DFT results

tetragonal Hf4IrAuSi4 [P4/m] | LDA (remark: doubtful: it includes the strain energy of another functional's geometry) | mixing enthalpy with respect to P4/mbm Hf2IrSi2 and P4/mbm Hf2AuSi2: 13.20 meV per atom